Computed values

transition-state theory on optB88-vdW//r2SCAN+rVV10 (no better than guessing on published processes) gives the initial uptake of GeCl4 with no inhibitor on Si(100)-(2×1), with one Cl on each dimer atom versus amorphous SiO2 with 4.1 OH per nm² (precursor at 10 Pa) (remark: r2SCAN+rVV10 missed its lab check on sticking probabilities; first steps on ideal surfaces, not a film's selectivity; one patch of a glass that a learned potential made; the limits are for a further step that takes 1 s or no time; the reference surface relaxed to a lower form; the slab has a lower form; this approach missed its lab check on selectivity; uptake on Cl-terminated Si may be too high; uptake on SiO2 may be too high) a lower limit of log10 of the uptake rate on Cl-terminated Si over that on SiO2 (400 °C) of -17.7, a lower limit of log10 of the uptake rate on Cl-terminated Si over that on SiO2 (500 °C) of -17.0, a lower limit of log10 of the uptake rate on Cl-terminated Si over that on SiO2 (600 °C) of -16.5, a upper limit of log10 of the uptake rate on Cl-terminated Si over that on SiO2 (400 °C) of -8.1, a upper limit of log10 of the uptake rate on Cl-terminated Si over that on SiO2 (500 °C) of -7.0 and a upper limit of log10 of the uptake rate on Cl-terminated Si over that on SiO2 (600 °C) of -6.1.